First-principles data

rhombohedral Ta<sub>3</sub>V<sub>8</sub>Al [R3m]
functional: r²SCAN
avg. Bader vol. (Ta): 18.2 Å³
avg. Bader vol. (V): 13.4 Å³
avg. Bader vol. (Al): 15.2 Å³